Computed values

With PBEsol on HSE06 geometries, we obtain for C on N's site next to a vacancy of N in β-Si3N4 in P63/m (charge -1, spin 1/2, on the N site with 3 Si at a mean 1.73 Å and the N site with 3 Si at a mean 1.74 Å, about Cs symmetry, nucleus: N with 3 Si at 1.72 to 1.77 Å, 4.22 Å from the atom with the most spin, mean of 2 alike) an isotropic part of the nitrogen-14 hyperfine tensor of 7.74 MHz, a ¹⁴N anisotropic hyperfine constant b (A∥ = a + 2b) of 1.15 MHz, an e²Qq/h (¹⁴N) of -2.18 MHz and a local spin population from Voronoi analysis of 0.025 electrons.